The (Be_{B} + V_{N}) complex in zinc-blende boron nitride (charge +1, spin 1/2, about C3v symmetry, nucleus: B with 4 N at 1.55 to 1.57 Å, 2.57 Å from the atom with the most spin, mean of 3 alike, the lower in isotropic coupling's size of 2 such) was studied in r2SCAN on HSE06 geometries (remark: in a test radical the isotropic part was over 25% off the all-electron value), where its isotropic ¹¹B hyperfine coupling a equals 3.01 MHz and its axial ¹¹B hyperfine coupling b (A∥ = a + 2b) equals 0.75 MHz.